Calculated properties

The etch step *Ga + *NH + HF(g) + H2O(g) → *Ga-F + *NH-H + H2O(g) (HF splitting its H-F bond over Ga and NH, with H2O as the proton's relay) on F/H-terminated GaN(10-10) (one F per surface Ga, one H per surface N) (in-plane cell area of 0.99 nm²) was studied in HSE06-D3(BJ)//r2SCAN+rVV10 (remark: the product has a lower form), where its calculated E_LUMO − E_HOMO of the reacted thin slab (surface states counted, any gas product removed) equals 3.86 eV, its top of the slab's occupied states relative to vacuum at the end of the step, with any evolved gas removed equals -8.99 eV and its vacuum-referenced energy of the slab's lowest unoccupied state after reaction and desorption of any volatile product equals -5.13 eV.
The Sn–Al complex (SnSi–AlSi) in quartz (SiO2) [No. 154] (charge +1, spin 1, about C1 symmetry, nucleus: O with 1 Al at 1.81 Å and 1 Sn at 2.05 Å, with the most spin) was studied in r2SCAN on HSE06 geometries (remark: HSE06, which gave the structure, may spread the hole too far; in a test radical the isotropic part was over 25% off the all-electron value), where its ¹⁷O A_iso equals -43.8 MHz and its ¹⁷O anisotropic hfi parameter (A∥ − a)/2 equals -57.5 MHz.
Within LAK on r2SCAN geometries, an O atom (bonded to 1 In and 2 Ga; 3.41 Å from the defect) at interstitial H (charge -1; as a hydroxyl; nearest metals Ga at 2.3 Å, Ga at 2.6 Å, In at 2.6 Å, Ga at 2.7 Å and In at 2.7 Å) in amorphous In-Ga-O with In:Ga = 1:1 (remark: such values missed their lab check; a learned potential made the glass; metals trap two of the electrons, and in HSE06 such forms are almost never as stable as charge +1; includes a lasting rearrangement of the glass) is found to have a ¹⁷O quadrupolar coupling constant C_Q of 5.45 MHz.
The P–N complex (PSi–NO) in tetragonal ZrSiO4 [No. 141] (charge +1, spin 1/2, about Cs symmetry, nucleus: Zr with 7 O at 2.09 to 2.30 Å and 1 N at 2.26 Å, 2.26 Å from the atom with the most spin) was studied in r2SCAN on HSE06 geometries (remark: the isotropic part lacks core polarization; in a test radical the isotropic part was over 25% off the all-electron value), where its axial hyperfine parameter b of ⁹¹Zr (defined by A∥ = a + 2b) equals 1.05 MHz.
Within B3LYP-D4/C-PCM, the second intermediate in the aqueous cleavage of the Si-O bond of Si(OH)F2-OSiH3 (a cluster model of SiO2) by acid hydrolysis with H3O⁺ (4 further explicit waters, etchant at 1 mol/L, associative path; at this point: adduct) is found to have a Si(central)–O(leaving) bond length of 1.652 Å.
Within TASK, interstitial O near the Si(001)/SiO2 interface (interface 1, 0.4 Å deep in Si, 2 bonded Si neighbours when charged +2, 2 when charged -2) (remark: one site in one model; includes a wider rearrangement of the stack; the defect moves or rebonds away from this site; its depth differs with its charge; the same calculation in HSE06 missed its lab check) is found to have an effective Hubbard correlation energy U of the defect at charge +1 of -2.48 eV.
The band of the Si-H stretch of SiH bonded to Ge and two Si (one mode per cell) beside the reacting site before the step SiH2Cl2(g) → SiHCl2* + H* (at two bonded surface atoms (bare Ge and bare Ge)) on Si(110) slab with H atoms on the remaining surface sites (simulation cell of 1.3 nm²) was studied in PBEsol, where its wave number (harmonic) equals 2061 cm^-1.
Within PBEsol on r2SCAN geometries, In diffusing by the vacancy mechanism in cubic Mo3Al [No. 223] (on the Mo sublattice, in a pair with one Mo vacancy) (remark: the same calculation in r2SCAN missed its lab check; an upper bound) is found to have an E_a for diffusion at constant c_v of 2.46 eV.
the splitting of surface-bound CH3C(CH2)N into surface-bound CH2C(CH2)N and one hydrogen adatom on the nickel/silicon-terminated (010) face of NiSi (b the shortest axis, c the longest) was studied in rev-vdW-DF2 (remark: this method missed its lab check), where its activation barrier relative to the adsorbed reactant equals 0.67 eV.
gaseous CBrI2 (name: bromodiiodomethyl radical) was studied in G0W0@ωB97X-D3(BJ)//ωB97X-D3(BJ) (remark: not checked against measurements), where its vertical ionization energy from occupied level 7 (counted from the HOMO, degenerate levels as one) equals 11.0 eV, its vertical ionization energy from occupied level 8 (counted from the HOMO, degenerate levels as one) equals 12.4 eV, its vertical ionization energy from occupied level 9 (counted from the HOMO, degenerate levels as one) equals 13.4 eV, its vertical ionization energy from occupied level 10 (counted from the HOMO, degenerate levels as one) equals 13.9 eV, its vertical ionization energy from occupied level 11 (counted from the HOMO, degenerate levels as one) equals 14.1 eV and its vertical ionization energy from occupied level 12 (counted from the HOMO, degenerate levels as one) equals 14.4 eV.
SiH2I2 on the Si-terminated tetragonal MoSi2(112) surface at an initial I coverage of 5.6 atoms/nm² (A = 1.24 nm²) was studied in r2SCAN+rVV10//rev-vdW-DF2 (remark: the same calculation in rev-vdW-DF2 missed its lab check on clean surfaces; the surface itself rearranges; the search may have missed a lower arrangement of the layer), where its E_ad (negative = bound) equals -0.54 eV and its E_ads − E_ads(clean surface), positive if weaker equals 0.11 eV.
Within PBEsol, the band of the O-H stretch of hydrogen-bonded OH bonded to two Hf (the 3rd highest in wavenumber of 3 such; one mode per cell) at the reacting site after the step O-H* + TiCl4 → O-TiCl3* + HCl on OH-covered monoclinic HfO2(-111) (2.3 terminal OH nm⁻², 2.3 bridging OH nm⁻²) (simulation cell of 1.3 nm²) (remark: not checked against measurements; the product may have lower forms) is found to have a per-cell infrared absorption intensity for light polarized normal to the surface of 33 km/mol.
Within r2SCAN, an In atom (neighbours O at 2.09, 2.10, 2.20 and 2.25 Å; H at 1.75 Å; nearest metal In at 3.18 Å; 1.75 Å from the defect) at an O vacancy holding one H (charge -1; as H on metal; the missing O was bonded to 4 In; nearest metals In at 1.6 Å, In at 2.0 Å, In at 2.3 Å, In at 2.7 Å and In at 3.8 Å) in a-InGaZnO (In:Ga:Zn = 4:1:1) (remark: not checked against measurements; a learned potential made the glass; it may ionize in a larger cell; metals trap two of the electrons, and in HSE06 such forms are almost never as stable as charge +1; without the cell's charged background, about 0.2 eV higher per unit of positive charge; with the core hole its sign may differ) is found to have an initial-state In 1s binding energy relative to the average for indium in the defect-free film of 0.22 eV and an In 1s BE shift (initial state only, same atom, defective minus pristine) of -0.01 eV.
Within rev-vdW-DF2, AlCl2* → AlCl* + Cl* on Al/Cu-terminated θ-CuAl2(101) (remark: this method missed its lab check) is found to have an activation barrier relative to the adsorbed reactant of 0.30 eV.
Mn at the Ti position (MnTi) in tetragonal SrTiO3 [No. 140] (charge -1, spin 2, about C1 symmetry, nucleus: O with 1 Ti at 1.93 Å, 1 Mn at 1.95 Å and 4 Sr at 2.62 to 2.87 Å, 1.95 Å from the atom with the most spin) was studied in r2SCAN on HSE06 geometries (remark: some of the distortion may be the host's own; in a test radical the isotropic part was over 25% off the all-electron value), where its ¹⁷O A_iso equals -4.52 MHz and its ¹⁷O anisotropic hfi parameter (A∥ − a)/2 equals 0.98 MHz.
Within rev-vdW-DF2, NiCl2* + H* → NiCl* + HCl* on Ni(111) (remark: this method missed its lab check; the saddle is only one stage's, and another may be higher; DFT didn't follow the whole path) is found to have an activation barrier from reactants adsorbed at infinite separation of 1.87 eV.